Computed values

According to GGA-PBEsol, intermetallic Co2PdNi5 (R3m) has a near-Fermi-level density of states (DOS, window half-width ≈ 0.4 eV) of 1.333 states/eV per atom, a DOS spin polarization near EF of -63.57 % and a highest spin moment of any atom of 1.755 μB.

At the GGA-PBEsol level, an intermetallic FeIr2Ni8(110) slab (C2/m) (thickness t = 6.8 Å) shows an average nearest-neighbour interatomic distance of 2.413 Å, a separation of the film's two opposite outermost atomic planes of 6.184 Å and a shortest interatomic distance of 2.374 Å.

According to EAM (force field), Ta2CoAl3 (P63/mmc) (remark: doubtful: it relaxed to a cell whose proportions differ from the given one's by over 8%) has a compression modulus of 126 GPa.

According to r²SCAN, a film, in (101) orientation, of Sr2Sb2Te (slab thickness of about 12 Å, indexed in the ordered cell, Sb atoms nearest the surface replaced with Nb) has a calculated energy band gap of 0.00 eV.

According to r2SCAN+SOC, selenium-site iodine (site 1 of 4) in 4Ha-tantalum(IV) selenide (substitution level 1/24) has a near-Fermi-level density of states (DOS, window half-width ≈ 0.4 eV) of 0.589 states/eV per atom.

At the r²SCAN level, scandium-site indium (12-fold site) in Y2Sc2O (yttrium scandium oxide) (P4/mmm) (substitution level 1/12) shows a near-Fermi-level density of states (DOS, window half-width ≈ 0.4 eV) of 0.992 states/eV per atom.

At the HSE level, La2Au6Al (P-3m1) (remark: doubtful: it includes the strain energy of another functional's geometry) shows a formation energy per atom of -0.69 eV atom⁻¹.

According to r²SCAN, Cu2ZnGeS2Te2 (C2) has a lattice parameter a of 12.54 Å, a cell parameter along the b axis of 5.652 Å and a c lattice constant of 5.648 Å.

According to GGA-PBEsol, the (001) surface of FeCu8 (I4/mmm) (7.1 Å film) (remark: not the ground state) has a net magnetization of 0.34 μ_B/atom.

At the HSE level, Si substituting for Pt in L12 MnPt3 (Pm-3m) (1 in 24) (remark: doubtful) shows a near-Fermi-level density of states (DOS, window half-width ≈ 0.4 eV) of 0.426 states/eV per atom.

According to GGA-PBEsol, MgRh5Zn4 (P4/mmm) has a near-Fermi-level density of states (DOS, window half-width ≈ 0.2 eV) of 0.774 states/eV per atom, a shear modulus (VRH average) of 78.31 GPa, a Young's modulus E in the Hill approximation of 205.1 GPa, an elastic tensor component C11 of 244.7 GPa, an elastic tensor component C12 of 150.3 GPa and an elastic tensor component C13 of 146.6 GPa.

According to PET-MAD-S 1.6 (machine-learned potential), CdZnSnPbAs4 (I-4) has a shear modulus (VRH average) of 25.13 GPa, a Young's modulus E in the Hill approximation of 65.29 GPa, an elastic tensor component C11 of 74.68 GPa, an elastic tensor component C12 of 42.75 GPa, an elastic tensor component C13 of 43.92 GPa and an elastic tensor component C33 of 76.99 GPa.

According to r²SCAN, InGa2Al3Sb4P2 (P1) has a density of 4.573 g/cm^3, an average nearest-neighbour interatomic distance of 2.493 Å, a lattice parameter a of 7.299 Å, a cell parameter along the b axis of 7.301 Å, a c lattice constant of 8.090 Å and a mean nearest-neighbour (NN) distance of antimony for a coordination number of 4 of 2.681 Å.

According to DFT-LDA, intermetallic Ba5Ga5Sn (P-6m2) has a near-Fermi-level density of states (DOS, window half-width ≈ 0.4 eV) of 0.413 states/eV per atom.

At the PBEsol+U+SOC level, paramontroseite vanadium(IV) oxide shows a near-Fermi-level density of states (DOS, window half-width ≈ 0.4 eV) of 0.124 states/eV per atom, a highest spin moment of any atom of 1.090 μB and a magnitude of the largest atomic orbital magnetic moment of 0.012 μB.

According to HSE, a Ti4GaGeN2(11-20) slab (P-6m2) (thickness t = 7.5 Å) has a work function of 3.39 eV.

At the HSE level, the (100) facet of ScCoC2 (scandium cobalt carbide) (P4/nmm) (thickness t = 8.3 Å) shows a work function of 3.67 eV.

According to PBEsol+DMFT, intermetallic Nb3In (P4/mmm) has a maximum long-time d-shell magnetic moment in the paramagnetic phase of 0.089 μB, a maximum equal-time d-shell moment of 1.760 μB and a quasiparticle mass enhancement of 1.106.

According to r²SCAN, selenium-site antimony in CdZnSe2 (cadmium zinc selenide) (I-42d) (substitution level 1/16) has a substitution energy E_sub of 2.48 eV.

At the HSE level, the (110) facet of uranium monoarsenide (UAs) (Pm-3m) (thickness t = 9.8 Å) shows a near-Fermi-level density of states (DOS, window half-width ≈ 0.2 eV) of 0.386 states/eV per atom and a DOS spin polarization near EF of 57.34 %.

According to HISS, an intermetallic MgSc2Zn(110) slab (P4/mmm) (thickness t = 7.0 Å) has a calculated energy band gap of 0.00 eV.

According to r²SCAN, the (100) surface of Ca3Zn (Pnma) (3.9 Å film) has a work function of 2.45 eV.

At the HSE06+D3 level, Hf2TiS3Se3 (R3) shows a calculated energy band gap of 0.94 eV.

At the GGA-PBEsol level, hafnium-site vanadium (site 2 of 3) in Hf3ZrS5Se3 (P3m1) (substitution level 1/9) (remark: doubtful: it includes the strain energy of another functional's geometry) shows a substitution energy E_sub of 2.76 eV.